compound	system	method	average anion displacement during polarization switching, measured against the cations [Å]	effective anion charge averaged over the switching path [e]
wurtzite Al0.75Sc0.25N with Zr on 6.25% of the cation sites and compensating vacancies on 2.08% of the cation sites	(0001) film at 0% biaxial strain, one quasi-random Al32Sc12Zr3N48 cell, uniform polarization reversal through the layered hexagonal structure	r2SCAN+rVV10	0.962	-3.02